Calculations on gaseous AlH(SMe) (name: hydrido(methanethiolato)aluminium) with binary-encounter-Bethe (BEB) theory on Hartree-Fock orbitals with an ωB97M-V threshold (remark: not checked against measurements) yield an electron-impact ionisation rate coefficient for Maxwellian electrons at kT = 2 eV of 7.9e-16 m³/s, an electron-impact ionisation rate coefficient for Maxwellian electrons at kT = 3 eV of 4.6e-15 m³/s, an electron-impact ionisation rate coefficient for Maxwellian electrons at kT = 5 eV of 2.3e-14 m³/s and an electron-impact ionisation rate coefficient for Maxwellian electrons at kT = 10 eV of 9.4e-14 m³/s.
With PBE0-D3(BJ) on r²SCAN+rVV10 geometries, we obtain for one He atom in SiO2 glass with six Si atoms per OH group (represented by Si36O75H6) (at one cell's lowest site, centred 3.2 Å from the nearest atom of the undisturbed glass, closest contacts He to O 3.20 Å and He to O 3.21 Å) (remark: not checked against measurements; the glass is a bond-switching model) a solution energy E_sol (gas-phase reference, negative = bound) of -0.06 eV.
Calculations on an O atom (in CHO2; bonded to C, and to Al of the surface) of reacted HCOOH (split into CHO2 (on Al) and H (on O)) on bare (0001) surface of α-Al2O3 (surface coverage 0.73 nm⁻²) with r²SCAN on r²SCAN+rVV10 geometries (remark: other products may be lower) yield an initial-state Bader charge of O (no core hole) of -1.35 e, a Bader charge of O with the core hole (hole charge included) of -0.75 e and an adsorbate Bader electron gain in the core-hole state (overstates charge transfer) of 0.12.
Calculations on the transition state for MoF6 + cyclo[NHSiH2NHSiH2] → Mo(NHSiH2NHSiH2F)F5 in the gas phase (singlet path; second reactant: a molecular model of a silazane ring of two Si; surface modeled: silicon nitride) with ωB97X-D3(BJ) yield a modulus of the imaginary frequency ω‡ of 102 cm^-1 and a net charge of the first reactant fragment from Hirshfeld population analysis of -0.08 e.
With DFT (PBEsol), we obtain for wurtzite-phase GaN (biaxially strained (+1%) (0001) film, monodomain state) (remark: not checked against measurements) an e33 of 0.86 C/m2, an e31 of -0.33 C/m2, an e15 of -0.24 C/m2 and an e31,f of -0.54 C/m2.
Calculations on a free-standing rhombohedral (R3) HfO2(111) slab with 8 cation layers (planes indexed in a 5.1 Å × 5.1 Å × 5.1 Å cell, no surface passivation, +/− faces refer to the polarization as cleaved) with PBEsol on r²SCAN+rVV10 geometries (remark: not checked against measurements) yield a polymorph energy of the bulk from which the slab was cut, measured from the monoclinic (P21/c) bulk of 192.5 meV per cation.
With ωB97M-V//ωB97X-D3(BJ), we obtain for the gas-phase dissociation PhCOOH⁻ → Ph + HOCO⁻ (parent molecule: benzoic acid) (remark: not checked against measurements) an energy change on dissociation at 0 K of 3.29 eV.
With rev-vdW-DF2, we obtain for *HCO → *CH + *O on RuAl(100) (Al-terminated) (remark: not checked against measurements) a reaction energy relative to isolated adsorbed species, without coadsorbate interactions of -0.51 eV.
Calculations on a free-standing slab model of the anatase (I41/amd) TiO2 (001) surface containing 6 cation layers (2×2 cell, with 3 × (O replaced by 2 F) on each face per 57 Å² cell) with r²SCAN+rVV10 (remark: not checked against measurements) yield an effective coordination number in cation layer 1 from the surface, averaged over both faces of 5.2, an effective coordination number in cation layer 2 from the surface, averaged over both faces of 5.9 and an effective coordination number in cation layer 3 from the surface, averaged over both faces of 6.0.
Calculations on the reaction Cu(hfac)2* → Cu(CF3C(O)CC(CF3)O)(hfac)* + H* on Al-terminated θ-CuAl2(001) precovered with 0.5 hfac per nm² (1.83 nm² cell, hfac: hexafluoroacetylacetonate) with r²SCAN+rVV10//rev-vdW-DF2 (remark: the same calculation in rev-vdW-DF2 missed its lab check on clean surfaces' barriers; an adsorbed state may be short-lived; it may split as it lands; the surface itself rearranges) yield a forward barrier E_a,fwd, referenced to the adsorbed reactant of 2.82 eV.
With DFT (r2SCAN), we obtain for a Zn atom (neighbours O at 1.88, 2.02, 2.09 and 2.09 Å; H at 1.77 Å; nearest metal Ga at 2.88 Å; 1.77 Å from the defect) at interstitial H (charge 0; as H on metal; nearest metals Zn at 1.8 Å, Ga at 2.4 Å, Ga at 2.6 Å, Ga at 3.1 Å and Ga at 3.3 Å) in non-crystalline In–Ga–Zn oxide with [In]:[Ga]:[Zn] = 1:3:2 (remark: a learned potential made the glass; the isotropic part lacks core polarization; this form is never the stable one in HSE06) an isotropic value of the ⁶⁷Zn hyperfine A tensor of -53.7 MHz, a smallest-magnitude ⁶⁷Zn A-tensor principal component of -32.7 MHz, a principal value of A(⁶⁷Zn) with the second-largest magnitude of -58.6 MHz and a ⁶⁷Zn HFC tensor principal value of greatest magnitude of -69.9 MHz.
With LAK on r²SCAN geometries, we obtain for a Zn atom (bonded to 4 O at 1.96 to 2.10 Å) in amorphous In-Zn-O with In:Zn = 1:5 (quenched, defect-free, sample ID 1) (remark: such values missed their lab check; a learned potential made the glass) a zinc-67 quadrupolar coupling C_Q of 20.9 MHz.